InSb$_{0.125}$P$_{0.875}$/InP heterostructure, pseudomorphic on InP(001) by HSE06 with spin–orbit coupling → electron barrier from the first layer into the second 0.095 eV, hole barrier from the first layer into the second 0.364 eV, calculated first layer's gap 0.925 eV, calculated second layer's gap 1.384 eV
a-HfSiO$_4$ with a largely disordered AlMg overlayer, with 7 O/nm² at the interface by r²SCAN (remark: a learned potential made the glass; this method failed its lab check) → effective work function 3.577 eV